We ran rev-vdW-DF2 on solid Al3(CH2SiMe3)6H3 (CH2SiMe3 has SMILES C[Si](C)(C)[CH2-]) (molecular crystal, space group P21/c, 4 formula units per primitive cell, an ordered model of a disordered crystal) and found that its mean Al-C bond length is 1.963 Å, its shortest intermolecular H-H contact is 2.19 Å, its shortest intermolecular C-H contact is 2.77 Å and its shortest intermolecular Si-H contact is 3.42 Å.